Sr2CaIn2As4 (space group C2/m) by HSE06 hybrid DFT -> computed energy band gap 0.60 eV
IrBiS (space group P2_13) by MN15 -> computed energy band gap 3.16 eV
YCoRuGe2 (space group I-4m2) by GGA-PBEsol -> computed energy band gap 0.00 eV
PbCd2SeTe2 (space group Cm), (010) surface, 9.0 Å film by HSE12s -> computed energy band gap 1.98 eV
La2Ru2GeSi (space group P4mm) by SG4 -> computed energy band gap 0.00 eV
La2CoPtGe4(010) slab (space group Amm2), 10.7 Å thick film by HISS -> computed energy band gap 0.00 eV
Ti5Ru6As, (001) film, about 13 Å thick (on the ordered crystal's own axes), with Mn for the outermost Ti by HSE06 hybrid DFT -> computed energy band gap 0.00 eV
ScPtIn2 (space group I4/mmm), (100) surface, 11.2 Å film by r2SCAN meta-GGA -> computed energy band gap 0.00 eV
MgAs2O6(11-20) slab (space group P-31m), 7.2 Å thick film by HSEsol -> computed energy band gap 3.83 eV
Ir2Pt, (010) film, about 12 Å thick, with Co for the outermost Ir by vdW-DF-cx -> computed energy band gap 0.00 eV
PdNi2P (space group Cmcm), (001) surface, 13.0 Å film by SCAN+rVV10 -> computed energy band gap 0.00 eV
SrPtAl2 (space group R-3m), (11-20) surface, 8.6 Å film by GGA-PBEsol -> computed energy band gap 0.00 eV
ReB2-type WB2 (space group P63/mmc) by GGA-PBEsol -> computed energy band gap 0.00 eV
AcZnPO(100) slab (space group P4/nmm), 10.2 Å thick film by HISS -> computed energy band gap 1.90 eV
CaZn2GaAl (space group Imm2) by HSE06 hybrid DFT -> computed energy band gap 0.00 eV
OsAl, (110) film, about 11 Å thick, with Fe for the outermost Os by WC -> computed energy band gap 0.00 eV
PdNiSn (space group P21/m), (010) surface, 9.4 Å film by GGA-PBEsol -> computed energy band gap 0.00 eV
CaCuAs(110) slab (space group I4_1md), 4.3 Å thick film by HSEsol+SOC -> computed energy band gap 0.57 eV
WPd12(001) slab (space group Im-3), 11.0 Å thick film by HSE06 hybrid DFT -> computed energy band gap 0.00 eV
Fe4Pt3Co (space group P-1) by HSE06 hybrid DFT -> computed energy band gap 0.00 eV
Ni2Cu5 (space group Immm) by HISS -> computed energy band gap 0.00 eV
Co2Pt3Ni4(001) slab (space group C2/m), 11.1 Å thick film by HSE06 hybrid DFT -> computed energy band gap 0.00 eV
Rh2Pt(100) slab (space group Pnma), 5.4 Å thick film by GGA-PBEsol -> computed energy band gap 0.00 eV
Hf4C3 (space group R-3m), (11-20) surface, 8.2 Å film by r²SCAN+SOC -> computed energy band gap 0.00 eV
Mn4AuC2As (space group P-6m2) by HSE12s -> computed energy band gap 0.00 eV
NaICl2(11-20) slab (space group P6_3/mmc), 10.9 Å thick film by HSE06 hybrid DFT -> computed energy band gap 2.76 eV
TiRh5 (space group Cmmm) by HSE06 hybrid DFT -> computed energy band gap 0.00 eV
LaBi3(100) slab (space group I4/mmm), 4.7 Å thick film by DFT-LDA -> computed energy band gap 0.00 eV
CaBiS2Cl(100) slab (space group C2/m), 13.2 Å thick film by HSE06 hybrid DFT -> computed energy band gap 2.04 eV
Sr2Ag6Sn, (10-10)-oriented film, roughly 10 angstroms thick, using the ordered phase's crystallographic axes, outermost silver atoms replaced by gold by sX-LDA -> computed energy band gap 0.00 eV
MnFe5 (space group P6/mmm) by HSE06 hybrid DFT -> computed energy band gap 0.00 eV
PdPS (space group P213), (001) surface, 14.5 Å film by HSE06 hybrid DFT -> computed energy band gap 0.00 eV; vs observed: bulk PdPS (Pbcn): band gap = 1.4 eV (single crystal, 300 to 450 K, thermal gap, twice the activation energy, resistivity vs temperature)